1. In2Ga4Te5Se (Cm), two-dimensional (2D) nanosheet, 2 monolayers: DFT-LDA (remark: doubtful) E_vac − E_CBM 4.04 eV